Calculated properties

| crystal | symmetry | theory | remark | heat of formation [eV/atom] |
|---|---|---|---|---|
| TiSnS2Se2 | P3m1 | rSCAN | doubtful: it includes the strain energy of another functional's geometry | -0.89 |